Computed values

Q: What does r2SCAN+rVV10 give for a surface Hf atom (bonded to 3 O and 4 F, and to F of the adsorbate; 2.2 Å below the adsorbate-free surface's top heavy atom) beside intact adsorbed MoF6 on fluorinated m-HfO2(-111) at a coverage of 18.3 F atoms nm⁻² (adsorbate coverage of 0.76 per nm²) (remark: the surface is metastable, as it has a lower form; a bond of the surface opens)?
A: The min. Hf-O bond distance is 1.96 Å, the largest bond length d(Hf–O) is 2.25 Å, the min. Hf-F bond distance is 2.04 Å, the largest bond length d(Hf–F) is 2.37 Å and the bond length between surface Hf and adsorbate F is 2.37 Å.